Computed values

formula & symmetry & method & result \\
\hline
ordered Ta0.5Nb1.5CAs & P3m1, #156 & DFT-r2SCAN & ε2 at 0.5 eV excluding the intraband (Drude) term 16; ε2 at 0.75 eV excluding the intraband (Drude) term 24; ε2 at 1 eV excluding the intraband (Drude) term 40; ε2 at 1.25 eV excluding the intraband (Drude) term 35; ε2 at 1.5 eV excluding the intraband (Drude) term 29; ε2 at 2 eV excluding the intraband (Drude) term 21 \\
Sr3Pd3Zn & Cmcm, #63 & DFT-r2SCAN & ε2 at 3 eV excluding the intraband (Drude) term 6.1; ε2 at 5 eV excluding the intraband (Drude) term 3.3 \\
BaSr2Pt2 & P4/mbm & DFT-r2SCAN & ε2 at 3 eV excluding the intraband (Drude) term 8.3; ε2 at 5 eV excluding the intraband (Drude) term 4.8 \\
SrMg6Cu6 & Immm, #71 & DFT-r2SCAN & ε2 at 0.5 eV excluding the intraband (Drude) term 132; ε2 at 0.75 eV excluding the intraband (Drude) term 82; ε2 at 1 eV excluding the intraband (Drude) term 41; ε2 at 1.25 eV excluding the intraband (Drude) term 20; ε2 at 1.5 eV excluding the intraband (Drude) term 12; ε2 at 2 eV excluding the intraband (Drude) term 6.1 \\